Within r²SCAN, Ba3 O6 Sc2 (I4/mmm) is found to have a formation enthalpy of -3.33 eV/atom.
Within r2SCAN+rVV10, K4 Mn1 Nb2 Te8 (P-1) is found to have a calculated bandgap of 0.71 eV.
Within r²SCAN, Mg1 O30 Ti12 Zn5 (P1) is found to have a ρ of 4.25 g/cc, an energy relative to the most stable decomposition products of 22 meV atom⁻¹ and an E_coh of 6.09 eV/atom.
Within DD-r2SCANH with spin-orbit coupling, Al1 Ba1 Li1 Te3 (Cmcm) is found to have a calculated bandgap of 1.99 eV.